{"formula": "N adsorbed on Rh(111)", "case": "6 N adatoms per cell (10.6 nm⁻²), the most weakly bound one in its preferred site while the rest remain adsorbed", "xc": "rev-vdW-DF2", "remark": "metastable, as a structure with two adatoms bonded lies lower", "maximum host-atom displacement induced by all N atoms in the cell [Å]": 0.27, "energy cost of the host-lattice distortion caused by all N atoms in the cell together [eV]": 1.03}
{"formula": "sulfur interstitial in the subsurface region of Mo(110)", "case": "1.8 S/nm², most stable site at a depth of 2.15–4.3 Å", "xc": "rev-vdW-DF2", "remark": "metastable, as a structure with a displaced host atom lies over 1 eV lower", "largest shift in a host atom's position [Å]": 0.55, "host-lattice strain energy [eV]": 3.68}
{"formula": "F/Al3Sc(111) (Al–Sc-terminated surface)", "case": "9 F adatoms per cell (10.3 nm⁻²), the most weakly bound one in its preferred site while the rest remain adsorbed", "xc": "rev-vdW-DF2", "remark": "metastable, as a structure with a displaced host atom lies lower", "maximum host-atom displacement induced by all F atoms in the cell [Å]": 0.40, "energy cost of the host-lattice distortion caused by all F atoms in the cell together [eV]": 1.62}
{"formula": "P adsorbed on Cu(111)", "case": "phosphorus coverage of 2.0 nm⁻², most stable position", "xc": "rev-vdW-DF2", "largest shift in a host atom's position [Å]": 0.09, "host-lattice strain energy [eV]": 0.07}
{"formula": "atomic P on the Si-terminated tetragonal MoSi2(112) surface", "case": "phosphorus coverage of 1.2 nm⁻², most stable position", "xc": "rev-vdW-DF2", "largest shift in a host atom's position [Å]": 0.50, "host-lattice strain energy [eV]": 0.35}
{"formula": "subsurface interstitial H under the Ni/Si-terminated NiSi(111) surface", "case": "axes b < a < c, the most weakly bound atom of an adsorbed layer of 10.4 H atoms/nm² (8 per cell), with the others left on the surface, most stable site up to 2.15 Å deep", "xc": "rev-vdW-DF2", "maximum host-atom displacement induced by all H atoms in the cell [Å]": 1.37, "energy cost of the host-lattice distortion caused by all H atoms in the cell together [eV]": 1.26}
{"formula": "nitrogen interstitial in the subsurface region of Ir(111)", "case": "least strongly bound atom of the N adlayer (10.3 nm⁻², 6 per cell), lowest-energy site at a depth of 2.15 to 4.3 Å, other adatoms remaining on the surface", "xc": "rev-vdW-DF2", "maximum host-atom displacement induced by all N atoms in the cell [Å]": 0.45, "energy cost of the host-lattice distortion caused by all N atoms in the cell together [eV]": 3.05}
{"formula": "transition state of oxygen in-diffusion at the (111) surface of platinum", "case": "θ_O = 2.1 atoms/nm², between the lowest surface minimum and the lowest subsurface minimum at depth ≤ 2.15 Å", "xc": "rev-vdW-DF2", "largest shift in a host atom's position [Å]": 0.91, "host-lattice strain energy [eV]": 1.62}
{"formula": "atomic Si on the Al-terminated θ-CuAl2(001) surface", "case": "silicon coverage of 1.4 nm⁻², most stable position", "xc": "rev-vdW-DF2", "largest shift in a host atom's position [Å]": 0.18, "host-lattice strain energy [eV]": 0.25}
{"formula": "transition state of nitrogen in-diffusion at the (110) surface of tungsten", "case": "5.3 at./nm² of adsorbed N (3 per simulation cell), path linking the weakest-bound atom's most stable surface and subsurface (to 2.15 Å depth) sites, others as surface spectators", "xc": "rev-vdW-DF2", "maximum host-atom displacement induced by all N atoms in the cell [Å]": 0.72, "energy cost of the host-lattice distortion caused by all N atoms in the cell together [eV]": 2.78}
{"formula": "subsurface nitrogen occupying an interstitial position in Si-terminated C54-type TiSi2(111)", "case": "axes a < b < c, the most weakly bound atom of an adsorbed layer of 4.4 N atoms/nm² (3 per cell), with the others left on the surface, most stable site 2.15 to 4.3 Å deep", "xc": "rev-vdW-DF2", "remark": "the clean surface is partly reconstructed", "maximum host-atom displacement induced by all N atoms in the cell [Å]": 0.63, "energy cost of the host-lattice distortion caused by all N atoms in the cell together [eV]": 1.65}
{"formula": "interstitial O atom beneath the NiSi2(111) surface with Si termination", "case": "least strongly bound atom of the O adlayer (5.9 nm⁻², 3 per cell), lowest-energy site at a depth of 2.58 to 5.16 Å, other adatoms remaining on the surface", "xc": "rev-vdW-DF2", "remark": "the layer reconstructs the surface, and other reconstructions may be lower", "maximum host-atom displacement induced by all O atoms in the cell [Å]": 0.96, "energy cost of the host-lattice distortion caused by all O atoms in the cell together [eV]": 3.25}
{"formula": "subsurface interstitial N under the Al(111) surface", "case": "2.0 N atoms/nm², most stable site 2.15 to 4.3 Å deep", "xc": "rev-vdW-DF2", "largest shift in a host atom's position [Å]": 0.18, "host-lattice strain energy [eV]": 0.30}